PET-OMat-S (machine-learned potential) predicts that the FeNi2Pt(100) surface (space group No. 139) (5.5 Å film) has a γ_surf of 2.21 J m⁻².